Compound	Space group	Case	Functional	Remark	Energy of formation [eV/atom]
Ba2PbZr3O9	P4/mmm	-	SevenNet-0 (machine-learned potential)	-	-2.98
AgIn	P4/mmm	initial symmetry P4/mmm	PET-OMat-S (machine-learned potential)	-	0.00
Cr6GaBi	P-6m2	-	r2SCAN+rVV10	doubtful: it includes the strain energy of another functional's geometry	0.56
Hf2ZrO6	Immm	-	WC	doubtful: it includes the strain energy of another functional's geometry	-3.61
Sr2Fe2Al	C2	-	DFT-PBE	-	0.28
PtNiGeSi	P4mm	-	WC	doubtful: it includes the strain energy of another functional's geometry	-0.40
MgZn3Cl8	Immm	-	DFT-PBEsol	-	-1.30
Ti3WSi4	Pmmm	-	PET-OMAD-S (machine-learned potential)	-	-0.45